r²SCAN+rVV10 predicts that monoclinic P21/c Hf0.5Zr0.5O2(101) (bare, lowest termination found) (remark: not checked against measurements) has a surface energy of 2.01 J/m².